Computed values

zinc at the Σ5 (310)[001] symmetric tilt grain boundary in fcc aluminum, substituting on the most compressed Al site, one solute atom per 1.01 nm² by DFT (r2SCAN) (remark: this method missed its lab check) => segregation energy from a substitutional site in bulk Al (negative if bound) 0.01 eV